{"formula": "the gas-phase dissociative electron attachment e⁻ + GeF4 → GeF3⁻ + F", "xc": "PBE0-D3(BJ)//ωB97X-D3(BJ)", "remark": "not checked against measurements", "0 K thermochemical threshold energy [eV]": 1.42}